Simulation summary

## WGePbO$_6$ (space group P2, #3)
GGA-PBEsol results
hole mass (harmonic mean over directions): 2.906 m_e

## ordered SnGe$_{0.5}$Si$_{1.5}$N$_4$ (space group Pm, #6)
DFT-LDA results
hole mass (harmonic mean over directions): 1.947 m_e

## HfWO$_5$ (space group Pmn2$_1$, #31)
GGA-PBEsol results
remark: doubtful
hole mass (harmonic mean over directions): 1.443 m_e

## PbCu$_2$O$_2$ (space group I4$_1$/amd, #141)
GGA-PBE results
remark: doubtful
hole mass (harmonic mean over directions): 1.028 m_e

## NaMgBO$_3$ (space group C2/c, #15), +0.5% uniaxial strain along [100]
GGA-PBEsol results
remark: doubtful
hole mass (harmonic mean over directions): 1.605 m_e

## CaSnO$_2$ (space group P4mm, #99)
optB88-vdW results
hole mass (harmonic mean over directions): 1.238 m_e

## moissanite-6H (SiC)
GGA-PBEsol results
hole mass (harmonic mean over directions): 0.613 m_e
experiment: hole mass = 1 m_e (6H)

## ordered AlAs$_{0.5}$Sb$_{0.5}$ (space group R3m, #160)
GGA-PBEsol results
hole mass (harmonic mean over directions): 0.191 m_e

## GaAl$_2$F$_9$ (space group P4/mmm, #123)
AM05 results
hole mass (harmonic mean over directions): 2.622 m_e

## Pb$_2$ZrSnO$_6$ (space group P4mm, #99)
DFT-LDA results
hole mass (harmonic mean over directions): 0.861 m_e

## Si3As4 (space group P-43m)
GGA-PBE results
hole mass (harmonic mean over directions): 0.331 m_e
shear modulus (Hill average): 38.15 GPa
Young's modulus (Hill average): 93.81 GPa
elastic constant C11: 96.33 GPa
elastic constant C12: 38.47 GPa

## TaSbO$_5$ (space group Amm2, #38)
SCAN results
hole mass (harmonic mean over directions): 1.810 m_e

## NaBiSSe (space group I4$_1$md, #109), -0.5% biaxial strain in the (110) plane
GGA-PBE results
hole mass (harmonic mean over directions): 0.144 m_e
energy relative to the unstrained cell: 0.324 meV/atom
mean in-plane stress, positive in tension: -0.326 GPa

## ordered In$_{0.5}$Al$_{0.5}$N (space group Cm, #8)
RPBE results
hole mass (harmonic mean over directions): 0.356 m_e

## cristobalite-type BPO$_4$
GGA-PBEsol results
remark: doubtful
hole mass (harmonic mean over directions): 2.268 m_e

## SnSi$_2$O$_6$ (space group C222, #21), +3% biaxial strain in the (100) plane, other dimensions held
GGA-PBE results
remark: doubtful
hole mass (harmonic mean over directions): 2.350 m_e

## geikielite (MgTiO$_3$), at 2.5 GPa
GLLB-SC results
remark: doubtful
hole mass (harmonic mean over directions): 3.233 m_e

## In$_4$Ga$_2$Se$_5$S, two-dimensional (2D) nanosheet, +1.5% biaxial strain in its plane
PBE+D3 results
remark: doubtful
hole mass (harmonic mean over directions): 4.060 m_e

## ordered In$_{0.75}$Ga$_{0.25}$Te$_{0.5}$S$_{0.5}$ (space group P3m1, #156), -0.75% biaxial strain in the (0001) plane
r²SCAN+D3(BJ) results
hole mass (harmonic mean over directions): 0.385 m_e
energy relative to the unstrained cell: 0.992 meV/atom
mean in-plane stress, positive in tension: -0.686 GPa

## InGaScAlO$_6$ (space group Cm, #8), +1.5% biaxial strain in the (001) plane
GGA-PBEsol results
remark: doubtful
hole mass (harmonic mean over directions): 3.008 m_e

## In$_2$GaP$_3$ (space group P3m1, #156)
GGA-PBEsol results
hole mass (harmonic mean over directions): 0.142 m_e

## Ga$_2$InP$_3$ (space group P3m1, #156)
DFT-LDA results
hole mass (harmonic mean over directions): 0.183 m_e

## ordered As$_2$Se$_{1.5}$S$_{1.5}$, two-dimensional (2D) nanosheet, +4% uniaxial strain along a shortest lattice vector
GLLB-SC results
hole mass (harmonic mean over directions): 0.662 m_e

## SnSi$_6$C$_7$ (space group R3m, #160), at 2 GPa
GGA-PBEsol results
hole mass (harmonic mean over directions): 0.570 m_e